{"formula": "scheelite-type hafnium germanate", "case": "point defect Sb_Ge, Δμ at the growth limit of lowest defect ΔH_f", "xc": "r2SCAN with HSE06 band edges", "remark": "further charges may be stable", "energy of formation for net charge +1 with the electron chemical potential at the VBM [eV]": -2.11, "energy of formation for net charge 0 with the electron chemical potential at the VBM [eV]": 2.15, "energy of formation for net charge -1 with the electron chemical potential at the VBM [eV]": 6.31}
{"formula": "Zn2Si2AsP3", "sg": "C2, monoclinic", "case": "point defect Al_Zn, Δμ at the growth limit of lowest defect ΔH_f", "xc": "r2SCAN with HSE06 band edges", "remark": "further charges may be stable", "energy of formation for net charge -1 with the electron chemical potential at the VBM [eV]": 3.62}
{"formula": "Bi2O2(SeO4)", "sg": "Ccce, orthorhombic", "case": "point defect La_Bi, at the chemical potentials of the host's decomposition phases", "xc": "r2SCAN with HSE06 band edges", "energy of formation for net charge 0 with the electron chemical potential at the VBM [eV]": 0.15}
{"formula": "SnB4O7 (tin(II) tetraborate)", "sg": "Pmn21, orthorhombic", "case": "point defect B_i, Δμ at the growth limit of lowest defect ΔH_f", "xc": "r2SCAN with HSE06 band edges", "remark": "further charges may be stable", "energy of formation for net charge +3 with the electron chemical potential at the VBM [eV]": -2.55, "energy of formation for net charge +2 with the electron chemical potential at the VBM [eV]": 0.45, "energy of formation for net charge +1 with the electron chemical potential at the VBM [eV]": 3.90}
{"formula": "Li4Ta3NbO12", "sg": "R3, rhombohedral", "case": "point defect V_Nb, Δμ at the growth limit of lowest defect ΔH_f", "xc": "r2SCAN with HSE06 band edges", "energy of formation for net charge 0 with the electron chemical potential at the VBM [eV]": 6.92, "energy of formation for net charge -1 with the electron chemical potential at the VBM [eV]": 9.36, "energy of formation for net charge -2 with the electron chemical potential at the VBM [eV]": 12.09}
{"formula": "rhombohedral samarium oxide fluoride", "case": "point defect V_F, Δμ at the growth limit of lowest defect ΔH_f", "xc": "r2SCAN with HSE06 band edges", "remark": "further charges may be stable", "energy of formation for net charge 0 with the electron chemical potential at the VBM [eV]": 0.55}
{"formula": "BaGe2O5 (barium digermanate)", "sg": "Cmce, orthorhombic", "case": "point defect Cl_O, Wyckoff 8e, fractional coordinates (0.25, 0.25, 0.25), defect formation energy minimized over allowed chemical potentials", "xc": "r2SCAN with HSE06 band edges", "energy of formation for net charge +1 with the electron chemical potential at the VBM [eV]": -0.52}
{"formula": "MgZn3S4", "sg": "P-43m, cubic", "case": "point defect Zn_S, Δμ at the growth limit of lowest defect ΔH_f", "xc": "r2SCAN with HSE06 band edges", "remark": "further charges may be stable", "energy of formation for net charge +4 with the electron chemical potential at the VBM [eV]": -1.03, "energy of formation for net charge +3 with the electron chemical potential at the VBM [eV]": -0.85}
{"formula": "double perovskite Sr2YSbO6", "case": "point defect W_Sb, Δμ at the growth limit of lowest defect ΔH_f", "xc": "r2SCAN with HSE06 band edges", "remark": "further charges may be stable", "energy of formation for net charge +1 with the electron chemical potential at the VBM [eV]": -3.34, "energy of formation for net charge 0 with the electron chemical potential at the VBM [eV]": 0.97, "energy of formation for net charge -1 with the electron chemical potential at the VBM [eV]": 5.83}
{"formula": "Te2SeO7", "sg": "Pmn21, orthorhombic", "case": "point defect Nb_Te, at the chemical potentials of the host's decomposition phases", "xc": "r2SCAN+rVV10 with HSE06 band edges", "energy of formation for net charge +1 with the electron chemical potential at the VBM [eV]": -0.88, "energy of formation for net charge -1 with the electron chemical potential at the VBM [eV]": 2.52}
{"formula": "Ba2TiO4 (dibarium titanate)", "sg": "P21/c, monoclinic", "case": "point defect N_O, Wyckoff 4e, fractional coordinates (0.28, 0.01, 0.57), defect formation energy minimized over allowed chemical potentials", "xc": "r2SCAN with HSE06 band edges", "remark": "further charges may be stable", "energy of formation for net charge +1 with the electron chemical potential at the VBM [eV]": -0.36}
{"formula": "ZnTi(BO3)2", "sg": "P21/c, monoclinic", "case": "point defect Co_Zn, Δμ at the growth limit of lowest defect ΔH_f", "xc": "r2SCAN with HSE06 band edges", "remark": "further charges may be stable; Its formation energy is below zero at every Fermi level, so either the crystal takes up this defect in bulk, or a competing phase that would limit it isn't listed", "energy of formation for net charge 0 with the electron chemical potential at the VBM [eV]": -0.18}
{"formula": "Ba2BiSbO6", "sg": "C2/m, monoclinic", "case": "point defect H_i, Δμ at the growth limit of lowest defect ΔH_f", "xc": "r2SCAN with HSE06 band edges", "energy of formation for net charge +1 with the electron chemical potential at the VBM [eV]": -0.38}
{"formula": "Ca2Ta2O7 (calcium pyrotantalate)", "sg": "C2/m, monoclinic", "case": "point defect Ni_Ta, Δμ at the growth limit of lowest defect ΔH_f", "xc": "r2SCAN with HSE06 band edges", "remark": "further charges may be stable", "energy of formation for net charge +2 with the electron chemical potential at the VBM [eV]": 1.22}
{"formula": "wurtzite zinc monoxide", "sg": "P63mc, hexagonal", "case": "point defect In_Zn, Δμ at the growth limit of lowest defect ΔH_f", "xc": "r2SCAN with HSE06 band edges", "remark": "further charges may be stable", "energy of formation for net charge 0 with the electron chemical potential at the VBM [eV]": 0.51}
{"formula": "wolframite-type GaTaO4", "sg": "P2/c", "case": "Ti on Ta's site, in the growth that favours it most", "xc": "r2SCAN with HSE06 band edges", "remark": "further charges may be stable", "energy of formation for net charge +3 with the electron chemical potential at the VBM [eV]": -0.60, "energy of formation for net charge +2 with the electron chemical potential at the VBM [eV]": 0.22}
{"formula": "RTP (RTP)", "case": "point defect Nb_Ti, Wyckoff site 4a, (x, y, z) = (0.13, 0.5, 0.57), atomic chemical potentials minimizing the defect formation energy", "xc": "r2SCAN with HSE06 band edges", "energy of formation for net charge +1 with the electron chemical potential at the VBM [eV]": -3.96, "energy of formation for net charge 0 with the electron chemical potential at the VBM [eV]": 0.06}
{"formula": "wurtzite gallium mononitride", "case": "point defect Ga_N, Δμ at the growth limit of lowest defect ΔH_f", "xc": "r2SCAN with HSE06 band edges", "energy of formation for net charge +4 with the electron chemical potential at the VBM [eV]": 0.73, "energy of formation for net charge +2 with the electron chemical potential at the VBM [eV]": 2.62}
{"formula": "ZnInGaO4", "sg": "R3m", "case": "Mn on Zn's site, in the growth that favours it most", "xc": "r2SCAN with HSE06 band edges", "energy of formation for net charge 0 with the electron chemical potential at the VBM [eV]": 0.14}
{"formula": "open-framework Si (Si24)", "sg": "Cmcm", "case": "Sb on Si's site, site 8f at 0 0.24 0.05, in the growth that favours it most", "xc": "r2SCAN with HSE06 band edges", "remark": "further charges may be stable", "energy of formation for net charge +1 with the electron chemical potential at the VBM [eV]": 0.28, "energy of formation for net charge 0 with the electron chemical potential at the VBM [eV]": 1.28}
{"formula": "Ba4Sn3O10", "sg": "I4/mmm", "case": "Sb on Sn's site, site 4e at 0 0 0.14, in the growth that favours it most", "xc": "r2SCAN with HSE06 band edges", "remark": "further charges may be stable", "energy of formation for net charge 0 with the electron chemical potential at the VBM [eV]": 0.23}
{"formula": "BaSn2O2(OH)2", "sg": "P21/m, monoclinic", "case": "point defect V_H, defect on 2e at 0.7, 0.25, 0.78, at the chemical potentials of the phases the host would decompose to", "xc": "r2SCAN+rVV10 with HSE06 band edges", "remark": "further charges may be stable", "energy of formation for net charge +1 with the electron chemical potential at the VBM [eV]": 1.14, "energy of formation for net charge 0 with the electron chemical potential at the VBM [eV]": 1.73, "energy of formation for net charge -1 with the electron chemical potential at the VBM [eV]": 2.43}
{"formula": "Sr2MgUO6", "sg": "P21/c", "case": "Nb on U's site, in the growth that favours it most", "xc": "r2SCAN with HSE06 band edges", "energy of formation for net charge 0 with the electron chemical potential at the VBM [eV]": 1.38, "energy of formation for net charge -1 with the electron chemical potential at the VBM [eV]": 2.41}
{"formula": "BiTa7O19", "sg": "P-6c2, hexagonal", "case": "point defect W_Ta, Wyckoff 2c, x = 1/3, y = 2/3, z = 0, under growth conditions that most favour this defect", "xc": "r2SCAN with HSE06 band edges", "energy of formation for net charge +1 with the electron chemical potential at the VBM [eV]": -2.66, "energy of formation for net charge 0 with the electron chemical potential at the VBM [eV]": 0.81, "energy of formation for net charge -1 with the electron chemical potential at the VBM [eV]": 4.58, "energy of formation for net charge -2 with the electron chemical potential at the VBM [eV]": 8.61}